{"formula": "5-layer stack of WSe2 in AbA BcB CbC BcB CaC stacking", "case": "sites labeled bottom to top, uppercase for anions and lowercase for cations", "xc": "r2SCAN+rVV10", "remark": "not checked against measurements", "electrostatic potential offset of layer 5 relative to layer 4 (averaged over each layer's atoms, layers labelled from the bottom) [mV]": -53.6, "areal density of electrons transferred upward from layer 4 to layer 5 [×10¹² cm⁻²]": 1.48}
{"formula": "5-layer stack of BN in Ab Ca Bc Cb Bc stacking", "case": "sites labeled bottom to top, uppercase for anions and lowercase for cations", "xc": "r2SCAN+rVV10", "remark": "not checked against measurements", "electrostatic potential offset of layer 5 relative to layer 4 (averaged over each layer's atoms, layers labelled from the bottom) [mV]": -26.3, "areal density of electrons transferred upward from layer 4 to layer 5 [×10¹² cm⁻²]": 0.17}
{"formula": "5-layer stack of MoS2 in AbA CaC AbA BcB CaC stacking", "case": "sites labeled bottom to top, uppercase for anions and lowercase for cations", "xc": "r2SCAN+rVV10", "remark": "not checked against measurements", "electrostatic potential offset of layer 5 relative to layer 4 (averaged over each layer's atoms, layers labelled from the bottom) [mV]": -62.6, "areal density of electrons transferred upward from layer 4 to layer 5 [×10¹² cm⁻²]": 1.78}
{"formula": "5-layer stack of WS2 in AbA CaC BcB CbC BcB stacking", "case": "sites labeled bottom to top, uppercase for anions and lowercase for cations", "xc": "r2SCAN+rVV10", "remark": "not checked against measurements", "electrostatic potential offset of layer 5 relative to layer 4 (averaged over each layer's atoms, layers labelled from the bottom) [mV]": -6.9, "areal density of electrons transferred upward from layer 4 to layer 5 [×10¹² cm⁻²]": 0.07}